Formula & Symmetry & Theory & Result \\
\hline
MgZrB₂O₆ & R3̄, no. 148 & r2SCAN & direction-averaged CLTE at room temperature (full QHA with r2SCAN) 6.6 ppm/K; fraction of the positive contribution to thermal expansion canceled by modes with negative Grüneisen parameters at room temperature (r2SCAN) 3 %; r2SCAN lattice thermal conductivity to linear CTE ratio κ$_{L}$/α at room temperature 1.41 MW/m \\
SiOS & I4$_{1}$/a & r2SCAN & direction-averaged CLTE at room temperature (full QHA with r2SCAN) 10.0 ppm/K; fraction of the positive contribution to thermal expansion canceled by modes with negative Grüneisen parameters at room temperature (r2SCAN) 0.00 % \\